Computed values

triclinic selenium monosulfide (SeS) [P1, No. 1], ordering with P1 symmetry, 67% of pairs unlike / PBE+D3(BJ) / volume: 23 Å³ per atom
MnNbP2 [P-3m1] / PBE / density of states within about 0.2 eV of the Fermi level: 0.577 states/eV per atom / mean Fermi velocity: 3.083 10⁵ m/s / spin polarisation near the Fermi level: -12.48 % / largest spin moment on one atom: 2.055 μB